Compound  Symmetry  Case  Functional  Remark  Result
amorphous In-Ga-Zn-O (In:Ga:Zn = 5:1:3)  -  O atom (bonded to 2 In, 1 Ga and 1 Zn; 2.79 Å from the defect) at an O vacancy with one H 3.8 Å away (charge -1; as H on metal; the missing O was bonded to 1 Ga and 2 Zn; the metals nearest to the vacant site are In at 1.6 Å, In at 1.8 Å, Zn at 1.9 Å, Zn at 3.5 Å and In at 3.6 Å)  r²SCAN  such values missed their lab check; a learned potential made the glass; it may ionize in a larger cell; metals trap two of the electrons, and in HSE06 such forms are almost never as stable as charge +1  electric quadrupole coupling constant C_Q of the O-17 nucleus 3.47 MHz; quadrupolar asymmetry parameter η_Q 0.55
hydroxylated (101) face of α-cristobalite SiO2 with 4.9 OH nm⁻² present as single silanols  -  loss peak (mostly the bend of OH bonded to Hf and Si) in the infrared difference spectrum (after less before, reacting groups only, field normal to the surface, 20 cm-1 line width) of the step O-HfCl3* + H2Se → O-HfCl2(SeH)* + HCl (earlier: HfCl4 binds at O-H and loses Cl as HCl), 1.6 nm² surface cell  r²SCAN+rVV10  not checked against measurements; the product may have lower forms  loss of infrared intensity per cell, expressed as that of a single line of equal height 72 km/mol
amorphous In-Ga-Zn-O (In:Ga:Zn = 1:3:2)  -  Zn atom (bonded to 4 O; 3.01 Å from the defect) at interstitial H (charge +1; as a hydroxyl; nearest metals Ga at 2.4 Å, Zn at 2.6 Å, Ga at 2.7 Å, Ga at 2.9 Å and Zn at 3.0 Å)  r²SCAN  not checked against measurements; a learned potential made the glass; without the cell's charged background, about 0.2 eV higher per unit of positive charge; with the core hole its sign may differ  Zn 1s binding energy shift in the initial-state approximation, relative to the Zn mean in the pristine film -0.36 eV; Zn 1s BE shift (initial state only, same atom, defective minus pristine) 0.06 eV
water-induced Si–F scission in Si(OH)3-F under aqueous conditions  -  1 additional explicit water molecule(s), neat water, associative pathway  DLPNO-CCSD(T)/CBS//B3LYP-D4 plus ωB97M-V/SMD solvation  this method missed its lab check; in ωB97M-V/SMD it lies below a neighboring minimum, so is no barrier from that side  ΔG_TS1 relative to the sum of the isolated reactants (Si–O bond making, T = 25 °C) 39.2 kJ/mol
elementary step CF3C(O)O* → CF2C(O)O* + F* on O-covered Ir(111) with 5.8 preadsorbed O atoms per nm²  -  supercell area of 1.03 nm²  RPBE//rev-vdW-DF2  not checked against measurements  reaction energy E_rxn, non-interacting separate adsorbates 1.23 eV
gas-phase dissociative ionization e⁻ + Fe(dmbd)(CO)3 → Fe(dmbd)(CO)2⁺ + CO + 2 e⁻  -  dmbd: 2,3-dimethylbutadiene  ωB97M-V//ωB97X-D3(BJ)  not checked against measurements; far from the other functionals; the double hybrid and the other functionals disagree; a ground state's spin is unsure  minimum energy thermochemically required for the reaction at 0 K 8.05 eV
TiSi2  Fddd  free-standing 1.24 nm thick (111) film, with a the shortest axis and c the longest, 20 atomic layers, both faces Si-terminated and cut 0.28 Å above the next Si layer, with 4.4 F atoms/nm² adsorbed in an ordered layer on the top face, 300 K, current along [10-1]  RPBE on rescaled r²SCAN geometries  not checked against measurements  ballistic conductance per width G/W at -0.2 eV relative to the Fermi level 6.22 G₀/nm; ballistic conductance per width G/W at -0.1 eV relative to the Fermi level 6.06 G₀/nm; ballistic conductance per width G/W at +0.1 eV relative to the Fermi level 5.81 G₀/nm; ballistic conductance per width G/W at +0.2 eV relative to the Fermi level 5.73 G₀/nm
wurtzite aluminum nitride  P6_3mc, no. 186  B–Si defect pair (BAl–SiAl), charge 0, spin 1/2, about C1 symmetry, nucleus: Al with 4 N at 1.88 to 1.93 Å, 2.48 Å from the atom with the most spin  HSE06  -  ²⁷Al nuclear quadrupole coupling constant (NQCC) -2.32 MHz; electric field gradient asymmetry parameter 0.12; Voronoi atomic spin population ρ 0.067 electrons; s-projected spin magnetization within the atom's PAW sphere -0.001 electrons; PAW-sphere p spin population of the atom 0.010 electrons; d-projected spin magnetization within the atom's PAW sphere 0.014 electrons
Si dangling bond (backed by three O) with added Br near the interface of SiO2 on Si0.75Ge0.25(110) strained to Si  -  distance from interface 2 into the amorphous SiO2: 4.3 Å  r²SCAN  one site in one model; the site was built around H, so may be tight; a lower structure may be missing; not checked against measurements  passivation reaction energy E_r (products minus reactants) using Br2 molecules as the reference, with the Fermi level halfway between the Si0.75Ge0.25 band edges -2.79 eV; passivation ΔE (exothermic negative) for reaction with HBr giving off 1/2 H2, Fermi level at gap center of Si0.75Ge0.25 -2.26 eV
amorphous In-Ga-Zn-O (In:Ga:Zn = 1:2:1)  -  O atom (bonded to 2 Ga and 2 Zn; to 2 Ga and 1 Zn without the defect; 2.35 Å from the defect) at an O vacancy with one H 2.4 Å away (charge -1; as H on metal; the missing O was bonded to 3 Ga; the metals nearest to the vacant site are Ga at 1.4 Å, Zn at 2.0 Å, Ga at 2.3 Å, Zn at 3.0 Å and Ga at 3.2 Å)  r²SCAN  not checked against measurements; a learned potential made the glass; metals trap two of the electrons, and in HSE06 such forms are almost never as stable as charge +1; without the cell's charged background, about 0.2 eV higher per unit of positive charge; with the core hole its sign may differ  O 1s binding energy shift in the initial-state approximation, relative to the O mean in the pristine film -0.31 eV; O 1s BE shift (initial state only, same atom, defective minus pristine) -0.42 eV
bare C-type (bixbyite) In2O3(111)  -  etch step *InCl + HCl(g) → *InCl-Cl + H (on 1 O) (HCl splitting its H-Cl bond; once the site has reacted with 1 HCl), cell area 1.78 nm²  r²SCAN+rVV10  not checked against measurements; no saddle was found; the barrier from the intact adsorbed state is unknown  E_act (measured from the beginning of the reaction pathway) 0.00 eV
α-Al2O3  R-3c  La on Al's site next to interstitial H, charge +1, atom: O with 1 H at 0.99 Å, 3 Al at 1.93 to 2.15 Å and 1 La at 2.59 Å, 1.0 Å from the defect  HSE06 ΔSCF on r²SCAN geometries  such values missed their lab check  O 1s core-level shift relative to the perfect crystal 2.23 eV
intermediate in the gas-phase exchange of ligands between Ta(CH3)2Br3 and Al(CH3)3 to give Ta(CH3)3Br2 and Al(CH3)2Br  -  singlet state, after bond formation but before bond cleavage  ωB97M-V//ωB97X-D3(BJ)  not checked against measurements  H − H(separated reactants) at 298 K -36.9 kJ/mol
indium zinc oxide (amorphous, 2 In per 1 Zn)  -  hydroxyl's O at interstitial H (charge +1)  r²SCAN with a full core hole  such values missed their lab check; a learned potential made the glass; some sites aren't minima in HSE06; some sites include a lasting rearrangement of the glass  edge-onset shift of the O K-edge X-ray absorption, same atom with versus without the defect, mean over 10 sites bonded to 3 In 1.97 eV; O K-edge onset shift relative to the same atom without the defect, averaged over the 3 sites bonded to 1 In and 1 Zn 1.59 eV; O K-edge onset shift relative to the same atom without the defect, averaged over the 4 sites bonded to 1 In and 2 Zn 1.76 eV; defect-induced shift of the O K-edge XANES centroid for the same atom (mean of 32 sites) 1.02 eV; lowest value over 32 sites of the oxygen K-edge X-ray absorption centroid shift, referenced to the same atom without the defect 0.69 eV; shift in the centre of gravity of the O K-edge absorption with respect to the same atom in the absence of the defect, maximum across 32 sites 1.60 eV
product complex of the gas-phase protolysis Rh(EtCp)(chd) + N2H4 → Rh(NH2NH)(chd) + EtCpH  -  singlet; EtCpH: 1-ethylcyclopentadiene, chd: 1,3-cyclohexadiene  PBE0-D3(BJ)//ωB97X-D3(BJ)  not checked against measurements  H − H(separated reactants) at 298 K 97.1 kJ/mol
trigonal divanadium nitride  P-31m, no. 162  Be in solid solution, chemical-potential range limited by precipitation of the pure elements or by vacancies forming spontaneously, without other compounds as competing phases  r²SCAN  this method missed its lab check; this route is in doubt  equilibrium activation energy for diffusion by the V vacancy mechanism, relative to its most stable site (V-rich limit) 5.38 eV; equilibrium activation energy Q for diffusion via V vacancies in the N-rich limit, measured from its lowest-energy site 3.26 eV
4H-silicon carbide  -  B–Mg defect pair (BC–MgSi), 4H polytype, charge 0, spin 1/2, on the hexagonal site of Si and the quasi-cubic site of C, about C1 symmetry, nucleus: Si with 4 C at 1.86 to 1.88 Å, 1.86 Å from the atom with the most spin  HSE06  this charge is never the stable one  Voronoi atomic spin population ρ 0.002 electrons; s-projected spin magnetization within the atom's PAW sphere -0.003 electrons; PAW-sphere p spin population of the atom -0.006 electrons; d-projected spin magnetization within the atom's PAW sphere 0.008 electrons
tetragonal (P42/nmc) Hf0.5Zr0.5O2 with Li on 6.25% of the cation sites and compensating vacancies on 4.69% of the O sites  -  stress-free, one quasi-random Hf15Zr15Li2O61 cell  HSE06 on r²SCAN+rVV10 geometries  the same calculation in r2SCAN+rVV10 missed its lab check; the polar phase is strongly distorted; the tetragonal cell is distorted, and is tetragonal only on average; nearer to cubic than to tetragonal  total energy difference with respect to the polar Pca2_1 polymorph -30.9 meV per formula unit
As adatom on a freestanding 2H-MoS2 monolayer  -  -  dielectric-dependent range-separated hybrid r²SCAN  -  favoured charge state q for E_F in the middle of the gap 0.00 e; most positive stable charge state 1 e; q_min (stable charge states) -1 e
H at the Σ7 (321)[-111] symmetric tilt grain boundary in bcc W  -  interstitial, 1.06 solute atoms per nm²  r²SCAN  -  nearest-neighbour H–W spacing (minimum) 1.91 angstrom; Q_Bader of solute H -0.49 e; solute-induced expansion normal to the boundary (relative to the clean boundary) 0.02 angstrom
monoclinic zirconium dioxide  -  La–Nb defect pair (LaZr–NbZr), charge +1, spin 1/2, about C1 symmetry, nucleus: Zr with 7 O at 2.03 to 2.51 Å, 2.51 Å from the atom with the most spin  HSE06  a lower, rearranged state exists; the isotropic part lacks core polarization  ⁹¹Zr dipolar hyperfine term T (A∥ = a_iso + 2T) 0.83 MHz
polar orthorhombic (Pca21) ZrO2 with uncompensated vacancies on 1.56% of the O sites  -  (111) film at -2% biaxial strain, Zr32O63 cell, uniform polarization reversal with oxygen crossing the cation planes, through Pbcm  PBEsol  not checked against measurements  switching barrier E_b 107.8 meV per formula unit; energy difference between the reversed and initial states at fixed dopant positions 0.2 meV per formula unit; half of the polarisation reversal 2P_s along the c-axis 62.9 μC/cm²
fragmentation of surface-bound SiH3N(CH3)2 into N(CH3)2 and SiH3 adsorbates on Si-terminated TaSi2(10-12) after preadsorption of 17.7 × 10¹⁴ Ta atoms/cm²  -  supercell area of 1.53 nm²  harmonic transition-state theory on rev-vdW-DF2  this method missed its lab check on clean surfaces' barriers; an adsorbed state may be short-lived; it may split as it lands; the layer has a lower arrangement that the search missed; may be too fast, as any rise to the separated fragments isn't counted; further bonds break past the saddle  log10(k_f/s⁻¹) at 200 °C 11.6; log10(k_f/s⁻¹) at 300 °C 11.9; log10(k_f/s⁻¹) at 400 °C 12.1
Si–N bond-breaking reaction between NH3 and Si(NHSiH3)3-NH2 (silicon nitride in the cluster approximation) under aqueous conditions  -  extra explicit waters: 3, etchant: 1 M, mechanism: associative  ωB97M-V/SMD//B3LYP-D4  this method missed its lab check  Gibbs free energy of association of the separated reactants into the reactant complex at 25 °C 23.0 kJ/mol; free energy of TS1 (Si–O formation with H transfer) relative to the isolated reactants at 25 °C 68.8 kJ/mol; free-energy difference at 25 °C (first intermediate, an adduct, minus separated reactants) 67.9 kJ/mol; Gibbs free energy change from the isolated reactants to the second transition state (hydrogen transfer) at 25 °C 73.1 kJ/mol; ΔG(IM2) relative to isolated reactants (adduct, T = 25 °C) 9.6 kJ/mol; G_rel of the 3rd TS (Si-N bond-forming step, T = 25 °C, zero at separated reactants) 66.3 kJ/mol